Calculated properties

PBEsol gives Mo₃B (space group No. 63) a cell volume per atom of 12.8 Å^3/atom.
r2SCAN+rVV10 gives Ti(SeO3)2 (space group P3) a total magnetic moment per atom of 0.00 μB per atom.
PBEsol, fully quasi-harmonic gives NbBe2 (space group Fd-3m) a PBEsol orientation-averaged coefficient of linear thermal expansion α at 300 K in the full quasiharmonic approximation of 7.4 ppm/K.
r2SCAN+D4 gives MoAsTeSe (space group No. 164) a calculated band gap Eg of 0.39 eV.
a calculation of effective masses (r2SCAN on HSE06's structure, without spin-orbit coupling) predicts that NbBiBa₂O₆ (space group No. 148) has an averaged hole mass from the r2SCAN meta-GGA of 0.43 mₑ, a DOS effective mass of electrons mde of 1.36 mₑ, an electron effective mass in the lightest direction of 0.60 mₑ, a maximum directional electron effective mass of 0.63 mₑ, an energy separation to the next conduction band at the CBM of 0.37 eV and a DOS effective mass md* for holes of 0.71 mₑ.
Experiment gives SnI2 (monoclinic, C2/m) a density of 5.28 g/cm³. optB86b-vdW gives stannous iodide (space group No. 36) a theoretical density of 5.01 g cm⁻³.
PBEsol gives WBeB (space group I41md) a ΔEf of -0.28 eV per atom.
r2SCAN+rVV10 gives ordered K₀.₅Na₀.₅H (space group No. 227) a theoretical density of 1.51 g cm⁻³ and an energy of cohesion of 1.95 eV per atom.
r²SCAN gives cubic perovskite PdSrH₃ (without spin polarization) a theoretical density of 5.85 g cm⁻³, an energy of cohesion of 3.16 eV per atom and a total density of states (TDOS) at EF of 0.129 per eV per atom.
Boltzmann equation in r2SCAN predicts that barium disulfide (space group No. 15) (temperature: 300) has an average κL at 300 K (BTE, r2SCAN) of 2.99 W/(m K), a lattice thermal conductivity along the least conductive direction at 300 K (r2SCAN) of 2.64 W/(m K), a ratio of the largest to the smallest principal lattice thermal conductivity at 300 K calculated with r2SCAN of 1.2, a mean relative phonon linewidth at 300 K (r2SCAN) of 2.3 % and an off-diagonal fraction κOD/κL at 300 K (BTE, r2SCAN) of 3 %.
PBEsol gives ThZnPN (space group R-3m) an εs of 25.1.
r2SCAN+D4 predicts that GaONCl₄ (space group No. 1) has a total magnetic moment per atom of 0.00 μB per atom.